Calculated properties

formula	method	result
the gas-phase reaction YCl3(C2H4) → YCl3 + C2H4	PBE0-D3(BJ)	Y-C internuclear distance to the outgoing ligand in the undissociated reactant 2.846 Å; total Mayer-Wiberg bond order to the leaving ligand 0.30; Bader fragment charge of the leaving ligand before dissociation 0.06 e; unrelaxed electronic dissociation energy 84 kJ/mol
the gas-phase reaction YCp2(CF3) → YCp2 + CF3	PBE0-D3(BJ)	Y-C internuclear distance to the outgoing ligand in the undissociated reactant 2.413 Å; total Mayer-Wiberg bond order to the leaving ligand 0.54; relaxed force constant of the breaking bond 130 N/m; Bader fragment charge of the leaving ligand before dissociation -0.78 e; unrelaxed electronic dissociation energy 457 kJ/mol